Simulation summary

PBEsol predicts that Ta2NbVW2Mo2 (Cmcm) has a density of states within about 0.4 eV of the Fermi level of 0.738 states/eV per atom and an energy of mixing from TaNbWMo and TaVWMo in the Cmmm structure of 11.02 meV/atom.